Simulation summary

Crystal; Space group; Case; Functional; Result
Sc2CuAgSe4; Cm; at 6 GPa; GGA-PBEsol; lowest zone-center optical phonon frequency (negative if imaginary) 67.35 cm-1
NaLiSrSiO4; I-4; -2% (001) biaxial strain; r²SCAN; "lowest zone-center optical phonon frequency (negative if imaginary) 144.6 cm-1; average high-frequency dielectric constant 2.812; n_∞ (orientational average) 1.677; n_e − n_o 0.019"
In2AlAs3; C222_1; -; GGA-PBEsol; "lowest zone-center optical phonon frequency (negative if imaginary) 48.67 cm-1; κ_l,avg (300 K) 12.04 W/(m·K); mean κ_lat of the monoisotopic crystal at T = 300 K 12.06 W/(m·K)"
Cu3N; Pm-3m; +2.4% biaxial strain in the (110) plane; HSE; lowest zone-center optical phonon frequency (negative if imaginary) 99.47 cm-1